DFT results

α-Al2O3, C at the Al position neighboring Mg at the Al position, charge +1, spin 1/2, about C1 symmetry, nucleus: O with 4 Al at 1.87 to 2.02 Å, 2.49 Å from the atom with the most spin / hybrid DFT (HSE06) / N_p↑ − N_p↓ in the atom's PAW sphere 0.094 electrons